Calculated properties

Calculations on AlRe₂MoSi in I4mm, #107 with DFT (r2SCAN) yield a theoretical density of 12.30 g/cm^3, an E_coh per atom of 6.07 eV per atom and an electronic density of states at the Fermi level N(E_F) of 0.361 per eV per atom.
With DFT-PBE, we obtain for Rh₁₁La₃Ba₃ in P3m1, #156 a theoretical density of 9.04 g/cm^3, an E_coh per atom of 5.16 eV per atom and an electronic density of states at the Fermi level N(E_F) of 0.83 per eV per atom.
With DFT (r2SCAN), we obtain for Ga₂MgO₄ in R3m, #160 a formation energy per atom of -2.37 eV per atom.
With VASP (PBE+U), we obtain for the Ag(100)/MgO/NiO stack strained by −2% an electron work function of 3.71 eV, an ordering energy E_order of 52.2 meV and a work per unit area to separate the interface into two free surfaces of 0.305 J/m2.